Computed values

When bis(cyclopentadienyl)ruthenium adsorbed on a full inhibitor layer of butylphosphonic acid (bound by BuPO3H2 → PC4H10O3* + ½ H2; 5.6 per nm²), less one molecule per cell, on pristine TiN(100) (surface cell area 1.78 nm²) is calculated with transition-state theory on optB88-vdW//r2SCAN+rVV10 (remark: not checked against measurements; with estimated vibrations), the Arrhenius desorption activation energy of the intact molecule at 250 °C is 0.72 eV, the base-10 logarithm of the rate constant for desorption of the intact molecule in s⁻¹ at 150 °C is 7.7, the base-10 logarithm of the rate constant for desorption of the intact molecule in s⁻¹ at 250 °C is 9.3 and the base-10 logarithm of the rate constant for desorption of the intact molecule in s⁻¹ at 350 °C is 10.4.

We ran rev-vdW-DF2//r2SCAN+rVV10 on the reaction Ru(C6H6)(chd·H)* + H2 → RuH(C6H6)* + chd·H2 on amorphous SiO2 with 4.1 OH per nm², carrying the product of O-H* + Ru(C6H6)(chd) → O-Ru(C6H6)(chd·H)* (surface cell area 1.45 nm²) (remark: not checked against measurements; one patch of a glass that a learned potential made; the precursor's own reaction is doubtful; the reference surface relaxed to a lower form; the slab has a lower form) and found that its reaction energy before product desorption, relative to the separated reactants is 0.50 eV, its reaction energy between isolated reactants and isolated products is 1.02 eV and its ΔE<sub>des</sub> (gaseous product) is 0.51 eV.

We ran PBEsol on HSE06 geometries on interstitial Rh in diamond cubic Si (Fd-3m) (charge 0, spin 1/2, about C2v symmetry, nucleus: Si with 4 Si at 2.34 to 2.36 Å, 4.84 Å from the atom with the most spin, mean of 2 alike) (remark: not a gapped ground state in this method; sensitive to the k-mesh) and found that its Voronoi atomic spin population ρ is 0.002 electrons.

When an ordered monolayer of the thiol C8H18S (R-SH → RS* + H*, R = octyl, H* on a surface anion) on clean alpha-Al<sub>2</sub>O<sub>3</sub> (0001) is calculated with r2SCAN+rVV10 on rev-vdW-DF2 geometries (remark: not checked against measurements; a small difference, which magnifies errors), the grafting energy per additional molecule between grafting densities of 2.56 and 3.41 nm⁻² (negative = favourable) is -1.8 eV and the grafting energy per additional molecule between grafting densities of 3.41 and 5.11 nm⁻² (negative = favourable) is -2.1 eV.

We ran PBEsol on HSE06 geometries on a V<sub>La</sub> center in A-type La<sub>2</sub>O<sub>3</sub> (q = 0, S = 1/2, approximately C1 symmetry) (remark: a lower, rearranged state exists; the state is in doubt) and found that its summed spin population Σρ(La) is 0.00 electrons and its summed spin population Σρ(O) is 1.00 electrons.

When an In atom (bonded to 6 O at 2.08 to 2.36 Å) in InGaZnO<sub>4</sub> quenched into the amorphous state at 3 K ps⁻¹ (defect-free, melt-quenched sample 1) is calculated with HSE06 on r2SCAN geometries (remark: such values missed their lab check, which had only other elements; a learned potential made the glass; the sign means little, as η is near 1), the ¹¹⁵In NQCC (C_Q) is 250 MHz.

When a Cd<sub>Hf</sub> center in monoclinic HfO<sub>2</sub> (#14) (charge-state-specific ground-state geometry) is calculated with DFT-HSE06 (remark: not checked against measurements), the Ω<sub>rel</sub> at q = 0 is 7.3 Å³, the slope of the defect formation energy versus biaxial strain in the (001) plane (tensile positive) for charge state 0 is -179 meV/% and the formation energy change per unit tensile strain under [100] uniaxial stress, defect charge 0 is -82 meV/%.

We ran HSE06 + one-dimensional multiphonon theory on a Sn<sub>Zn</sub> center in cubic ZnS (M<sub>tot</sub> = 1 μ_B at q = +1, M<sub>tot</sub> = 0 μ_B at q = 0) (remark: other routes probably dominate; such values missed their lab check badly, and real capture can be far faster) and found that its σ<sub>n</sub>(T = 300 K) for direct multiphonon capture of an electron at a defect of charge +1 is 2.3e-21 cm², its σ<sub>n</sub>(T = 150 K) for direct multiphonon capture of an electron at a defect of charge +1 is 1.2e-23 cm², its σ<sub>n</sub>(T = 450 K) for direct multiphonon capture of an electron at a defect of charge +1 is 8.6e-20 cm², its direct multiphonon electron capture coefficient at room temperature for the defect in charge state +1 is 6e-14 cm³/s and its activation energy of the electron capture cross-section near 300 K, charge state +1 is 0.23 eV.

When gaseous MgEt(NH2) (name: amido(ethyl)magnesium) is calculated with ωB97M-V//ωB97X-D3(BJ) (remark: not checked against measurements), the VIE is 8.64 eV, the adiabatic ionization energy is 8.10 eV, the adiabatic EA is 0.04 eV and the anion VDE is 0.49 eV.

We ran r2SCAN+rVV10 on one H2 molecule in amorphous HfSiO4 (at one cell's bottleneck, in a ring of 2 Hf, 4 Si and 6 O atoms, centred 1.89 Å from the nearest atom of the undisturbed glass, closest contact H to O 2.26 Å, at the transition state) (remark: a learned potential made the glass) and found that its highest harmonic frequency of the guest (host atoms fixed) is 4470 1/cm, its 2nd highest harmonic vibrational wavenumber of the guest in the rigid glass is 890 1/cm, its ω<sub>harm</sub> of the guest (3rd highest mode, fixed host) is 540 1/cm, its 4th highest harmonic vibrational wavenumber of the guest in the rigid glass is 410 1/cm and its 5th highest harmonic vibrational wavenumber of the guest in the rigid glass is 380 1/cm.

When Al(CH3)3 adsorbed on Al/Ni-terminated NiAl(110) precovered with 0.6 iPr-amd per nm² (1.64 nm² cell, iPr-amd: N,N'-diisopropylacetamidinate) is calculated with rev-vdW-DF2, the minimum bond length from adsorbed-species aluminum to surface nickel is 2.61 Å, the shortest adsorbate-surface Al-Al bond length is 2.72 Å, the minimum bond length from adsorbed-species carbon to surface aluminum is 2.21 Å and the d<sub>max</sub>(Al-C) within the adsorbate is 2.21 Å.

When [VF<sub>2</sub>(H<sub>2</sub>O)<sub>4</sub>] in aqueous solution (octahedral, S = 3/2) is calculated with ωB97M-V/SMD//B3LYP-D4 with no outer waters, the WBI of the V-F bond is 0.34, the lowest V–OH2 Wiberg bond index is 0.20 and the largest V–water Wiberg bond order is 0.22.